When La2O3 (C-form, Ia-3) is measured, the optical gap is 5.6 eV (film, onset of strong absorption, UV absorption edge). When hexagonal lanthanum oxide (-0.75% uniaxial strain along [1-100]) is calculated with HSE06@PBE, the theoretical smallest direct gap is 5.785 eV.